PBEsol+DMFT gives TlMoOF2 in P4/mmm, No. 123 (P4/mmm-ordered) a theoretical band-gap energy of 0.0 eV. HSE06 hybrid DFT predicts that 33R-silicon carbide (-2.4% (10-10) biaxial strain) has a theoretical band-gap energy of 2.7 eV. As measured, unstrained SiC (33R, R3m) has a band gap of 3.0 eV (4.2 K). GW (G0W0 from r2SCAN) predicts that PtPbO3 in Cmcm, No. 63 (fixed BaPtO3 cell) has a theoretical band-gap energy of 1.0 eV. r2SCAN meta-GGA gives AlZr3Te in Cmcm, No. 63 a theoretical band-gap energy of 0.0 eV. RS-DDH predicts that TaSr2NO3 in Immm, No. 71 (-1.5% (001) biaxial strain) has a theoretical band-gap energy of 1.8 eV. optPBE-vdW predicts that Ni4PdCo3 in Pmm2, No. 25 has a theoretical band-gap energy of 0.0 eV. PBE0 gives AgCuCdSiSe4 in I-4 a theoretical band-gap energy of 2.1 eV. HSE06 hybrid DFT predicts that Mg3CdO4 in Cmmm has a theoretical band-gap energy of 4.0 eV. HSE06 hybrid DFT gives Ag4SrGe3 in P4/mmm, No. 123 (fixed SrZn4Ge3 cell) a theoretical band-gap energy of 0.0 eV. r2SCAN meta-GGA gives Ni9SbSn2 in P4/mmm, No. 123 a theoretical band-gap energy of 0.0 eV. HSE06 hybrid DFT predicts that FeCuCaGe2 in I-4m2, No. 119 (remark: not the ground state) has a theoretical band-gap energy of 0.0 eV. vdW-DF2 predicts that magnesium (Mg) in Im-3m, No. 229 has a theoretical band-gap energy of 0.0 eV. In experiments on Mg (hex, P63/mmc), the band gap is 0 eV (a metal, no gap). HSE06+D3 predicts that S in C2/c (+1.5% biaxial strain in the (100) plane, other dimensions held) has a theoretical band-gap energy of 3.3 eV. In experiments on unstrained S (Fddd), the band gap is 2.65 eV (298 K). sX-LDA predicts that Zn2InSb2 in I4/mmm has a theoretical band-gap energy of 0.0 eV. r2SCAN meta-GGA gives barium nickelate (BaNiO3) in P6_3mc, No. 186 (+2% equibiaxial strain in (10-10), other strain components zero) a theoretical band-gap energy of 1.6 eV. DFT (PBEsol) gives zinc-blende AlP in F-43m a theoretical band-gap energy of 1.5 eV. In experiments on AlP (F-43m), the band gap is 2.43 eV (zincblende, 300 K, indirect). HSE06+D3 gives Sn2Zr2S5Se3 in P3m1, No. 156 (at a pressure of 8 GPa) a theoretical band-gap energy of 0.7 eV. DFT (PBEsol) gives Fe3Al in Fm-3m (+1.5% uniaxial strain along [110], other dimensions held) a theoretical band-gap energy of 0.0 eV. Measurements on unstrained Fe3Al (Fm-3m) find a band gap of 0 eV (metallic, no gap). HSE06 hybrid DFT predicts that Al2Ti2O7 in C2/c (at 6 GPa) has a theoretical band-gap energy of 5.1 eV. revTPSS predicts that PtMo3S4Te4 in P2/m, No. 10 has a theoretical band-gap energy of 0.0 eV. HSE06 hybrid DFT predicts that MgCdSe2 in P-4m2 (on the lattice of MgCdS2) has a theoretical band-gap energy of 2.8 eV. PBEsol+D3(BJ) gives Zn5Be2S7 in R3m, No. 160 a theoretical band-gap energy of 2.4 eV. SG4 gives PbZnTe2 in P4/mmm, No. 123 a theoretical band-gap energy of 0.0 eV. r2SCAN meta-GGA predicts that Ga6InP3As4 in R3m, No. 160 (+2% (0001) biaxial strain) has a theoretical band-gap energy of 0.9 eV. WC gives LaPtPd2Ga2 in Cmmm a theoretical band-gap energy of 0.0 eV. DFT (PBEsol) predicts that Cs2InCl5 in P4/mmm (+1% uniaxial strain along [100], other dimensions held) has a theoretical band-gap energy of 2.9 eV. DFT-LDA gives silver tetracyanoborate (AgBC4N4) in P-43m, No. 215 (uniaxial [001] strain of -1.6%) a theoretical band-gap energy of 4.3 eV. HSE06+D3 gives In2TeSe in P-6m2, No. 187 a theoretical band-gap energy of 0.7 eV. GW (G0W0 from r2SCAN) gives MgSiAsP in C2, No. 5 (I212121-ordered) a theoretical band-gap energy of 2.0 eV. BLYP gives TlHgCsCl6 in P312, No. 149 a theoretical band-gap energy of 2.1 eV. HSE06 hybrid DFT gives Ta3TiMn8W4 in Pm-3m a theoretical band-gap energy of 0.0 eV. r2SCAN meta-GGA gives MnNaAgTe2 in F222, No. 22 a theoretical band-gap energy of 1.5 eV.